Simulation summary

According to LAK, Al2SbAs in P-4m2 has a highest zone-centre vibration of the computed cell of 377.5 cm⁻¹ and an energy of mixing from AlAs and AlSb in the F-43m structure of 45.30 meV/atom.
According to r²SCAN, the (101̄0) surface of WTiC₂ in R3̄m (3.5 Å thick) has a work function of 3.9 eV.
According to GGA-PBE, the (0001) surface of HfNi₃ in P6₃/mmc (10.7 Å thick) has a work function of 4.7 eV.
According to PET-MAD-S 1.6 (machine-learned potential), a neutral Sn-on-Si antisite (next to 4 Si) in Si4GeSn3 in R3m (32-atom cell, from the pure elements) has a formation energy of 0.0 eV.